First-principles data

Within ωB97M-V//r2SCAN+rVV10, the HBr/monoclinic HfO2(-111) adsorption system, bare surface (coverage 0.76 per nm², intact) (remark: not checked against measurements; at best metastable, as a reacted form is lower in r2SCAN+rVV10) is found to have an energy of adsorption, negative when adsorption is favorable of -0.51 eV.

Within DFT-PBEsol, one copper atom adsorbed on the bare (0001) face of β-phase Si3N4 (remark: the same calculation in r2SCAN+rVV10 missed its lab check on barriers; the surface is metastable, as it has a lower form) is found to have an E_d (hopping, easiest direction) of 0.723 eV.

A Si atom (in H8NSi3; bonded to 2 H and N, and to Si of the surface) of reacted trisilylamine (split into H8NSi3 (on Si) and H (on Si)) on bare Si(100) p(2×2) surface with tilted dimers (coverage 0.85 per nm²) was studied in PBEsol ΔSCF on r2SCAN+rVV10 geometries (remark: not checked against measurements; other products may be lower), where its Si 2p3/2 core-level shift (CLS) referenced to Si coordinated by 3 H and N in gas-phase SiH3(NSi2H6) equals -1.28 eV.

Within rev-vdW-DF2, an ordered monolayer of the amine C8H19N (R-NH2 → RNH2*, R = octyl) on clean Cu(111) (5.21 molecules per nm², 2 per cell) (remark: this kind of calculation missed its lab check; not every molecule is bonded to the surface) is found to have a monolayer height, measured from the uncoated surface's highest atom to the molecules' highest atom with H omitted of 12.0 Å.